r2SCAN+rVV10//rev-vdW-DF2 predicts that the CH₃NC(CH)N* → CH₃NCCH* + N* step on the (101) face of Al/Cu-terminated θ-CuAl₂ (remark: not checked against measurements; the surface itself rearranges) has an energy of reaction with all species adsorbed separately of 0.51 eV.
harmonic transition-state theory on rev-vdW-DF2 gives the reaction Ir(EtCp)(chd)* → Ir(cyclo[C(CHCH3)CHCHCHCH])(chd)* + H* on Ir(211) precovered with 5.5 H per nm² (1.82 nm² cell, chd: 1,3-cyclohexadiene) (remark: this method missed its lab check on clean surfaces' barriers; may be too fast, as any rise to the separated fragments isn't counted) a log10 γ (reaction probability per gas-phase collision with the surface, no blocking by the layer, 300 °C) of 0.0.
PBEsol gives the band of the bend of CH bonded to two C and Hf (the 6th highest in wavenumber of 6 such; 3 modes per cell) at the reacting site before the step O-H* + (O)2Hf(C5H5)(NMe2)* → (O)3Hf(C5H5)* + HNMe2 (earlier: HfCp(NMe2)3 binds at O-H and loses NMe2 as HNMe2, then the grafted group loses NMe2 as HNMe2 to another O-H) on amorphous SiO₂ with a surface OH density of 4.1 nm⁻² (1.5 nm² cell) (remark: not checked against measurements; one small patch, and a learned potential made the glass; rough, from few k-points) a per-cell infrared absorption intensity summed over x and y in the surface plane of 7.2 km/mol.
r2SCAN predicts that an O atom (bonded to 2 Ga and 1 Zn; 3.03 Å from the defect) at an O vacancy with one H 6.0 Å away (charge -1; as H on metal; the missing O was bonded to 1 In and 2 Ga; the metals nearest to the vacant site are In at 2.0 Å, Zn at 2.3 Å, Ga at 2.5 Å, Ga at 3.0 Å and In at 3.1 Å) in In-Ga-Zn oxide (amorphous, 2:3:1 metal atomic ratio) (remark: not checked against measurements; a learned potential made the glass; it may ionize in a larger cell; metals trap two of the electrons, and in HSE06 such forms are almost never as stable as charge +1; without the cell's charged background, about 0.2 eV higher per unit of positive charge; with the core hole its sign may differ) has an initial-state chemical shift of the O 1s binding energy from its mean in the defect-free film of 0.36 eV and an initial-state contribution to the O 1s binding energy shift, referenced to the same atom with no defect present of -0.36 eV.
HSE06 gives a carbon-for-nitrogen substitution neighboring a silicon-for-aluminum substitution (CN–SiAl) in wurtzite AlN (No. 186) (charge +1, spin 1/2, about Cs symmetry, nucleus: Al with 3 N at 1.86 to 1.87 Å and 1 C at 2.11 Å, 2.11 Å from the atom with the most spin) (remark: the isotropic part lacks core polarization) a smallest-magnitude principal value of the ²⁷Al hyperfine tensor of 1.64 MHz, an intermediate-magnitude principal component of A(²⁷Al) of 2.15 MHz and a ²⁷Al principal hyperfine constant Aii (largest in magnitude) of 49.1 MHz.
HSE06 on r2SCAN geometries gives a Ga atom (bonded to 4 O; 3.44 Å from the defect) at interstitial H (charge -1; as H on metal; nearest metals Zn at 1.6 Å, Zn at 1.7 Å, Zn at 2.8 Å, Zn at 3.1 Å and Zn at 3.2 Å) in amorphous Ga-Zn-O with Ga:Zn = 1:5 (remark: such values missed their lab check; a learned potential made the glass; usually not the lowest form at this charge; includes a lasting rearrangement of the glass) a ⁷¹Ga quadrupole coupling constant (C_Q) of -17.8 MHz.
HSE06 gives an N atom (bonded to 1 Al at 1.80 Å and 3 Ga at 1.90 to 1.96 Å; 1.9 Å from the defect's centre; 1.6 Å into the Al0.25Ga0.75N from the interface at the metal face (0001) of Al0.25Ga0.75N) at a Ga dangling bond (backed by three N) (charge +1; 0.7 Å into the Al0.25Ga0.75N from the interface at the metal face (0001) of Al0.25Ga0.75N) in a stack of slab of Al₀.₂₅Ga₀.₇₅N with SiO₂-covered polar faces (remark: one small model of the interface) a q_IAO(N) in the ground state of -0.96 e.
rev-vdW-DF2//r2SCAN+rVV10 predicts that the reaction MgCl2(CH3CN)2* + 2 H* (on O) → Mg vacancy holding 2 H + MgCl2(CH3CN)2(g) at a top Mg atom (originally bonded to 5 O) on bare MgO(100) (1.41 nm² cell) (remark: not checked against measurements; a state may be metastable) has an energy cost of releasing the etch product from the surface into the gas phase of 2.15 eV.
DD-PBE0 on HSE06 geometries predicts that a manganese-for-hafnium substitution (MnHf) in HfSiO₄ (No. 141) (charge -1, spin 2, about C2v symmetry, nucleus: Si with 4 O at 1.61 to 1.63 Å, 2.85 Å from the atom with the most spin) has a net spin within the atom's Voronoi cell of 0.000 electrons.
TASK on r2SCAN+rVV10 geometries predicts that 2H-phase MoTe₂ (P63/mmc) with 3.12% Re-for-Mo substitution (dopant concentration 4.1×10²⁰ cm⁻³) (bulk layered crystal, periodic array of neutral dopants, at the undoped r2SCAN+rVV10 lattice, site symmetry mm2, no spin-orbit coupling) (remark: not checked against measurements; another form is close in energy, and other methods may prefer it) has a change in energy on doping of the lowest component of the split majority-spin conduction band edge of -0.033 eV, a spectral weight (lowest level of the split CB edge, majority spin) of 77 %, a 2nd-lowest majority-spin CBM sublevel shift (doped minus undoped) of 0.048 eV and a spectral weight of the second-lowest level into which the conduction band edge splits, majority spin of 11 %.
r2SCAN+rVV10 predicts that a shorted capacitor of polar (Pca21) Hf0.5Zr0.5O2 (001) between Ti-ended TiN(111) electrodes (8 cation planes thick, ordered alloy, rock-salt TiN strained to fit the film, abrupt single-domain model, polarization counted from cubic fluorite, with Nb in place of the metal of the electrode's first plane at its top interface, polarized away from the top interface) (remark: not checked against measurements; the film became distorted at an interface) has an out-of-plane electric field in the film (negative when opposite to the polarization) of -3.5 MV/cm.
HSE06 on r2SCAN+rVV10 geometries gives layered hexagonal AlN co-doped with 8.33 cat% Be and 8.33 cat% Sn, held flat (stress-free, one quasi-random Al40Be4Sn4N48 cell) (remark: not checked against measurements) a valence band offset relative to the wurtzite phase (anion-aligned) of 1.11 eV and a CBM relative to wurtzite CBM (aligned at the anions) of 0.58 eV.
ωB97M-V//r2SCAN+rVV10 gives HNMe2 adsorbed on β-Si3N4(0001) with 6.0 Si-H and 6.0 NH per nm² (coverage 0.67 per nm², intact) (remark: not checked against measurements) an adsorption energy E_ads (negative = exothermic) of -0.54 eV.
rev-vdW-DF2 predicts that the decomposition of SiH₃Br* into SiH₂Br* and H* over Si/Ti-terminated TiSi₂(131) in the C54 phase (lattice constants ordered a < b < c) (remark: it probably has a faster way to split) has a length of the breaking Si-H bond in the transition state of 1.92 Å, a magnitude of the TS imaginary frequency with the slab atoms held fixed of 170 cm⁻¹, a q_Bader(ads) at the TS of -0.84 e and a ZPE(TS) − ZPE(reactant state) of -0.07 eV.
r2SCAN gives diffusion of the pair of substitutional Mg and a vacancy on Al sites along the Σ3 (112)[1-10] symmetric tilt grain boundary in CsCl-type IrAl (remark: not checked against measurements) an activation energy for migration along [11̄0] of 2.52 eV, an activation energy for migration along [111̄] of 3.36 eV, a lowest activation energy for migration along the boundary minus that in the bulk of -0.37 eV and a migration barrier in the easiest direction minus the bulk's, plus the segregation energy of -0.04 eV.
rev-vdW-DF2 predicts that an ordered monolayer of the carboxylic acid C11H5F17O2 (R-COOH → RCOO* + ½ H2, R = 1H,1H,2H,2H-perfluorodecyl) on bare CoSi2(111), ending in a Si-Co-Si trilayer (2.73 molecules per nm², 1 per cell) (remark: this kind of calculation missed its lab check; such changes were mostly too negative) has a work function shift relative to the uncoated surface of -1.28 eV.